Computed values

RPBE run on β-gallia in C2/m, monoclinic (remark: doubtful: it includes the strain energy of another functional's geometry) finished: formation energy from the elements = -1.6 eV atom⁻¹ [lab value: formation enthalpy -1089 kJ/mol (298.15 K)]
r2SCAN run on CeCu2SiGe (1 0 0) in I4mm, tetragonal, d_slab = 4.1 Å (remark: doubtful: the cell isn't fully relaxed) finished: work function Φ = 3.8 eV